When the recoil ejection of HfF from the surface of hydroxylated m-HfO2 (-111) with 2.3/nm² terminal OH and 2.3/nm² bridging OH, subsequently modified by replacing OH with F (3.1/nm²) (single trajectory, E_recoil = 20.18 eV, HfF with its bridging ligands kicked collectively along the outward normal, 6 Hf–O + 1 F–Hf bonds to the surface, Hf depth 2.01 Å below the top atom, cell area 1.31 nm², 0 K) is calculated with r²SCAN molecular dynamics (remark: may be off, as the trajectory didn't conserve energy well), the potential energy gained by the system at time 11.8 fs is 2.14 eV, the potential energy gained by the system at time 25.3 fs is 4.97 eV, the potential energy gained by the system at time 38.8 fs is 6.54 eV, the potential energy gained by the system at time 56.8 fs is 8.79 eV, the potential energy gained by the system at time 75.95 fs is 11.05 eV and the potential energy gained by the system at time 101.45 fs is 11.80 eV.
When an O atom (bonded to 1 In and 3 Zn; 3.05 Å from the defect) at interstitial H (charge -1; as a hydroxyl; nearest metals Zn at 2.3 Å, Zn at 2.5 Å, Zn at 2.7 Å, In at 2.7 Å and In at 2.7 Å) in amorphous oxide of In and Zn in the atomic ratio 1:3 is calculated with r2SCAN meta-GGA (remark: such values missed their lab check; a learned potential made the glass; it may ionize in a larger cell; metals trap two of the electrons, and in HSE06 such forms are almost never as stable as charge +1), the C_Q (e²qQ/h) of ¹⁷O is 2.17 MHz and the asymmetry parameter η of the electric field gradient tensor is 0.79.
When ZrCl4 on SH/H-terminated Ge(100)-(2×1), one of each per dimer, with the SH groups all on one side of the dimer row (not dissociated, surface concentration 0.78E14 cm-2) is calculated with r²SCAN+rVV10, the min. d(Zr–S), adsorbate Zr to surface S is 2.86 Å and the maximum adsorption-induced Zr–Cl bond length change is 0.099 Å.
When the reaction La-O-H* + Zr(NMe2)4 → La-O-Zr(NMe2)3* + HNMe2 (next cycle's ligand exchange; following O-H* + LaCp3 → O-La(C5H5)2* + CpH and then O-La(C5H5)2* + H2O → O-La(C5H5)(OH)* + CpH and then O-La(C5H5)(OH)* + H2O → O-La(OH)2* + CpH; the grafted La is bonded to two O and two OH of the surface) on hydroxylated α-cristobalite SiO2(101) (single silanols, 4.9 OH/nm²) (simulation box cross-sectional area: 1.63 nm2) is calculated with r²SCAN+rVV10 (remark: not checked against measurements; includes a rearrangement of the surface; other bonds change too; the starting surface has a lower form), the pre-reaction adsorption energy (negative = energetically favorable) is -2.71 eV.